DFT results

Formula & Symmetry & System & lab value & Functional & Result \\
\hline
Ba2SrI6 & P-62m & - & - & HSE06 hybrid DFT & calculated smallest direct gap 3.810 eV \\
alpha-trizinc diphosphide & - & -2% biaxial strain in the (001) plane & unstrained Zn3P2 (P42/nmc): band gap = 1.5 eV & HSE06 hybrid DFT & calculated smallest direct gap 1.118 eV; energy relative to the unstrained cell 6.390 meV/atom; mean in-plane stress, positive in tension -2.419 GPa \\
ordered ZrS$_{0.5}$Se$_{1.5}$ & No. 6 & - & - & DFT-LDA & calculated smallest direct gap 0.596 eV \\
Cu2GaAlS4 & I-4 & -1.5% uniaxial strain along [110] & - & GLLB-SC & calculated smallest direct gap 2.955 eV \\